scalar-relativistic PBE0 run on Be + Ni system (two neutral atoms in free space), lowest electronic state found, spin-unrestricted (remark: unlike r2SCAN's) finished: twice the total spin projection (2S_z) at 0.25 Å = 0.00, twice the total spin projection (2S_z) at 0.3 Å = 0.00, twice the total spin projection (2S_z) at 0.35 Å = 0.00, twice the total spin projection (2S_z) at 0.4 Å = 0.00, twice the total spin projection (2S_z) at 0.45 Å = 0.00, twice the total spin projection (2S_z) at 0.5 Å = 0.00